amorphous TiO2 with 4.1 OH per nm², Mo(CO)6 adsorbed, 1.46 nm² cell | transition-state theory on r2SCAN+rVV10 (remark: not checked against measurements; one patch of a glass that a learned potential made) | Arrhenius activation energy for molecular desorption (250 °C): 0.60 eV | log10(A<sub>des</sub> / s⁻¹) for molecular desorption at 250 °C: 16.9 | base-10 logarithm of the rate constant for desorption of the intact molecule in s⁻¹ at 150 °C: 9.7 | base-10 logarithm of the rate constant for desorption of the intact molecule in s⁻¹ at 250 °C: 11.1 | base-10 logarithm of the rate constant for desorption of the intact molecule in s⁻¹ at 350 °C: 12.0 | base-10 logarithm of the rate constant for desorption of the intact molecule in s⁻¹ at 450 °C: 12.6
bare (111) face of copper, RuO4 adsorbed on a full inhibitor layer of ethanol (bound by EtOH → C2H5O* + ½ H2; 4.7 per nm²), less one molecule per cell,, in-plane cell area 1.48 nm² | transition-state theory on r2SCAN+rVV10 (remark: not checked against measurements; the inhibitors move aside, over an unknown barrier; with estimated vibrations) | Arrhenius activation energy for molecular desorption (250 °C): 3.77 eV | log10(A<sub>des</sub> / s⁻¹) for molecular desorption at 250 °C: 17.0 | base-10 logarithm of the rate constant for desorption of the intact molecule in s⁻¹ at 150 °C: -27.9 | base-10 logarithm of the rate constant for desorption of the intact molecule in s⁻¹ at 250 °C: -19.3 | base-10 logarithm of the rate constant for desorption of the intact molecule in s⁻¹ at 350 °C: -13.5
a-Si<sub>3</sub>N<sub>4</sub> surface bearing 4.3 NH<sub>2</sub> groups and 4.3 NH groups per nm², (cyclopentadienyl)tris(dimethylamido)hafnium adsorbed on a full inhibitor layer of methanesulfonic acid (bound by MeSO3H + NH2* → CH3SO3* + NH3; 3.4 per nm²), in-plane cell area 1.16 nm² | transition-state theory on ωB97M-V//r2SCAN+rVV10 (remark: not checked against measurements; one patch of a glass that a learned potential made; the slab has a lower form; with estimated vibrations) | Arrhenius activation energy for molecular desorption (250 °C): 0.81 eV | base-10 logarithm of the rate constant for desorption of the intact molecule in s⁻¹ at 150 °C: 9.5 | base-10 logarithm of the rate constant for desorption of the intact molecule in s⁻¹ at 250 °C: 11.3 | base-10 logarithm of the rate constant for desorption of the intact molecule in s⁻¹ at 350 °C: 12.6
bare (110) face of tungsten, trichloro(cyclopentadienyl)hafnium adsorbed on a full inhibitor layer of acetylacetone (enol) (bound by Hacac → C5H7O2* + ½ H2; 2.7 per nm²), less one molecule per cell,, in-plane cell area 1.48 nm² | transition-state theory on rev-vdW-DF2//r2SCAN+rVV10 (remark: not checked against measurements; with estimated vibrations) | Arrhenius activation energy for molecular desorption (250 °C): 2.09 eV | base-10 logarithm of the rate constant for desorption of the intact molecule in s⁻¹ at 150 °C: -6.2 | base-10 logarithm of the rate constant for desorption of the intact molecule in s⁻¹ at 250 °C: -1.4 | base-10 logarithm of the rate constant for desorption of the intact molecule in s⁻¹ at 350 °C: 1.8
OH-terminated amorphous HfO<sub>2</sub> (6.7 OH nm⁻²), dichlorobis(cyclopentadienyl)hafnium adsorbed on a full inhibitor layer of bis(dimethylamino)dimethylsilane (bound by SiMe2(NMe2)2 + H* → SiC4H12N* + C2H7N; 1.7 per nm²), in-plane cell area 1.19 nm² | transition-state theory on ωB97M-V//r2SCAN+rVV10 (remark: not checked against measurements; one patch of a glass that a learned potential made; with estimated vibrations) | Arrhenius activation energy for molecular desorption (250 °C): 0.67 eV | base-10 logarithm of the rate constant for desorption of the intact molecule in s⁻¹ at 150 °C: 9.6 | base-10 logarithm of the rate constant for desorption of the intact molecule in s⁻¹ at 250 °C: 11.2 | base-10 logarithm of the rate constant for desorption of the intact molecule in s⁻¹ at 350 °C: 12.2
amorphous MoO<sub>3</sub> with an OH density of 4.1 nm⁻², as a model of native Mo oxide, HfCl4 adsorbed on a full inhibitor layer of 3-hexyne (bound by hexyne + H* → C6H11*; 2.7 per nm²), in-plane cell area 1.46 nm² | transition-state theory on HSE06-D3(BJ)//r2SCAN+rVV10 (remark: not checked against measurements; one patch of a glass that a learned potential made; with estimated vibrations) | Arrhenius activation energy for molecular desorption (250 °C): 0.94 eV | base-10 logarithm of the rate constant for desorption of the intact molecule in s⁻¹ at 150 °C: 6.5 | base-10 logarithm of the rate constant for desorption of the intact molecule in s⁻¹ at 250 °C: 8.7 | base-10 logarithm of the rate constant for desorption of the intact molecule in s⁻¹ at 350 °C: 10.2
bare (110) face of molybdenum, (benzene)(1,3-cyclohexadiene)ruthenium adsorbed, in-plane cell area 1.12 nm² | transition-state theory on optB88-vdW//r2SCAN+rVV10 (remark: not checked against measurements; crowded by its periodic images; the adsorbed molecule has a nearly broken bond) | Arrhenius activation energy for molecular desorption (250 °C): 4.65 eV | base-10 logarithm of the rate constant for desorption of the intact molecule in s⁻¹ at 150 °C: -36.0 | base-10 logarithm of the rate constant for desorption of the intact molecule in s⁻¹ at 250 °C: -25.4 | base-10 logarithm of the rate constant for desorption of the intact molecule in s⁻¹ at 350 °C: -18.2 | base-10 logarithm of the rate constant for desorption of the intact molecule in s⁻¹ at 450 °C: -13.0
bare (0001) face of ruthenium, bis(diethylamino)silane adsorbed, in-plane cell area 1.57 nm² | transition-state theory on r2SCAN+rVV10 | Arrhenius activation energy for molecular desorption (250 °C): 1.62 eV | log10(A<sub>des</sub> / s⁻¹) for molecular desorption at 250 °C: 19.3 | base-10 logarithm of the rate constant for desorption of the intact molecule in s⁻¹ at 150 °C: 0.1 | base-10 logarithm of the rate constant for desorption of the intact molecule in s⁻¹ at 250 °C: 3.8 | base-10 logarithm of the rate constant for desorption of the intact molecule in s⁻¹ at 350 °C: 6.2 | base-10 logarithm of the rate constant for desorption of the intact molecule in s⁻¹ at 450 °C: 8.0
OH-terminated amorphous SiO<sub>2</sub> (4.1 OH nm⁻²), bis(cyclopentadienyl)dimethylhafnium adsorbed on a full inhibitor layer of acetic acid (bound by AcOH + OH* → C2H3O2* + H2O; 3.4 per nm²), in-plane cell area 1.45 nm² | transition-state theory on r2SCAN+rVV10 (remark: not checked against measurements; one patch of a glass that a learned potential made; the slab has a lower form; with estimated vibrations) | Arrhenius activation energy for molecular desorption (250 °C): 0.69 eV | log10(A<sub>des</sub> / s⁻¹) for molecular desorption at 250 °C: 17.8 | base-10 logarithm of the rate constant for desorption of the intact molecule in s⁻¹ at 150 °C: 9.6 | base-10 logarithm of the rate constant for desorption of the intact molecule in s⁻¹ at 250 °C: 11.2 | base-10 logarithm of the rate constant for desorption of the intact molecule in s⁻¹ at 350 °C: 12.2
OH-terminated amorphous Al<sub>2</sub>O<sub>3</sub> (7.2 OH nm⁻²), trimethylaluminium adsorbed on a full inhibitor layer of aniline (bound by aniline + OH* → C6H6N* + H2O; 4.5 per nm²), less one molecule per cell,, in-plane cell area 1.11 nm² | transition-state theory on r2SCAN+rVV10 (remark: not checked against measurements; one patch of a glass that a learned potential made; the slab has a lower form; with estimated vibrations) | Arrhenius activation energy for molecular desorption (250 °C): 0.90 eV | log10(A<sub>des</sub> / s⁻¹) for molecular desorption at 250 °C: 15.9 | base-10 logarithm of the rate constant for desorption of the intact molecule in s⁻¹ at 150 °C: 5.2 | base-10 logarithm of the rate constant for desorption of the intact molecule in s⁻¹ at 250 °C: 7.3 | base-10 logarithm of the rate constant for desorption of the intact molecule in s⁻¹ at 350 °C: 8.6
amorphous WO3 with 4.1 OH per nm² (a model of tungsten's native oxide), tricarbonyl(trimethylenemethane)ruthenium adsorbed, 1.46 nm² cell | transition-state theory on r2SCAN+rVV10 (remark: not checked against measurements; one patch of a glass that a learned potential made) | Arrhenius activation energy for molecular desorption (250 °C): 0.60 eV | log10(A<sub>des</sub> / s⁻¹) for molecular desorption at 250 °C: 17.1 | base-10 logarithm of the rate constant for desorption of the intact molecule in s⁻¹ at 150 °C: 9.9 | base-10 logarithm of the rate constant for desorption of the intact molecule in s⁻¹ at 250 °C: 11.3 | base-10 logarithm of the rate constant for desorption of the intact molecule in s⁻¹ at 350 °C: 12.2 | base-10 logarithm of the rate constant for desorption of the intact molecule in s⁻¹ at 450 °C: 12.9
OH-terminated amorphous Ta<sub>2</sub>O<sub>5</sub> (4.7 OH nm⁻²), MoO2Br2 adsorbed, in-plane cell area 1.27 nm² | transition-state theory on optB88-vdW//r2SCAN+rVV10 (remark: not checked against measurements; includes a surface proton's move; one patch of a glass that a learned potential made; the slab has a lower form) | Arrhenius activation energy for molecular desorption (250 °C): 1.38 eV | base-10 logarithm of the rate constant for desorption of the intact molecule in s⁻¹ at 150 °C: 2.1 | base-10 logarithm of the rate constant for desorption of the intact molecule in s⁻¹ at 250 °C: 5.3 | base-10 logarithm of the rate constant for desorption of the intact molecule in s⁻¹ at 350 °C: 7.4 | base-10 logarithm of the rate constant for desorption of the intact molecule in s⁻¹ at 450 °C: 8.9
bare (111) face of platinum, bis(cyclopentadienyl)dihydridomolybdenum adsorbed, in-plane cell area 1.07 nm² | transition-state theory on r2SCAN+rVV10 (remark: its electronic state is in doubt; the adsorbed molecule has a nearly broken bond) | Arrhenius activation energy for molecular desorption (250 °C): 3.38 eV | log10(A<sub>des</sub> / s⁻¹) for molecular desorption at 250 °C: 19.1 | base-10 logarithm of the rate constant for desorption of the intact molecule in s⁻¹ at 150 °C: -21.2 | base-10 logarithm of the rate constant for desorption of the intact molecule in s⁻¹ at 250 °C: -13.5 | base-10 logarithm of the rate constant for desorption of the intact molecule in s⁻¹ at 350 °C: -8.3 | base-10 logarithm of the rate constant for desorption of the intact molecule in s⁻¹ at 450 °C: -4.6
bare (0001) face of cobalt, H2O adsorbed on a full inhibitor layer of aniline (bound by aniline → C6H6N* + ½ H2; 2.0 per nm²), in-plane cell area 1.47 nm² | transition-state theory on optB88-vdW//r2SCAN+rVV10 (remark: r2SCAN+rVV10 missed its lab check on layers' densities and losses; includes a rearrangement of the surface) | Arrhenius activation energy for molecular desorption (250 °C): 0.38 eV | base-10 logarithm of the rate constant for desorption of the intact molecule in s⁻¹ at 150 °C: 11.0 | base-10 logarithm of the rate constant for desorption of the intact molecule in s⁻¹ at 250 °C: 11.9 | base-10 logarithm of the rate constant for desorption of the intact molecule in s⁻¹ at 350 °C: 12.4 | base-10 logarithm of the rate constant for desorption of the intact molecule in s⁻¹ at 450 °C: 12.8
hydroxylated (-111) surface of monoclinic ZrO<sub>2</sub>, with 4.5 bridging OH groups per nm², tetrakis(dimethylamido)zirconium adsorbed on a full inhibitor layer of (dimethylamino)trimethylsilane (bound by SiMe3(NMe2) + H* → SiC3H9* + C2H7N; 3.0 per nm²), less one molecule per cell,, in-plane cell area 1.33 nm² | transition-state theory on optB88-vdW//r2SCAN+rVV10 (remark: not checked against measurements; with estimated vibrations) | Arrhenius activation energy for molecular desorption (250 °C): 1.14 eV | base-10 logarithm of the rate constant for desorption of the intact molecule in s⁻¹ at 150 °C: 9.6 | base-10 logarithm of the rate constant for desorption of the intact molecule in s⁻¹ at 250 °C: 12.2
bare TiN(100) surface, MoCl5 adsorbed on a full inhibitor layer of bis(dimethylamino)dimethylsilane (bound by SiMe2(NMe2)2 → SiC4H12N* + C2H6N*; 1.1 per nm²), less one molecule per cell,, in-plane cell area 1.78 nm² | transition-state theory on optB88-vdW//r2SCAN+rVV10 (remark: not checked against measurements; with estimated vibrations) | Arrhenius activation energy for molecular desorption (400 °C): 6.07 eV | base-10 logarithm of the rate constant for desorption of the intact molecule in s⁻¹ at 250 °C: -39.2 | base-10 logarithm of the rate constant for desorption of the intact molecule in s⁻¹ at 400 °C: -26.2 | base-10 logarithm of the rate constant for desorption of the intact molecule in s⁻¹ at 550 °C: -17.9